| Compound | Space group | System | Method | Remark | d_NN(C–N) at q = -1 [Å] | Distance of the C atom from the lattice site, charge -1 [Å] | d_NN(C–N) at q = -2 [Å] | Distance of the C atom from the lattice site, charge -2 [Å] |
|---|---|---|---|---|---|---|---|---|
| alpha-silicon nitride | No. 159 | carbon replacing silicon, on the 6c site with 4 N neighbours at a mean 1.74 Å | DD-RSH-CAM | this charge state isn't settled | 1.42 | 0.54 | 1.46 | 1.08 |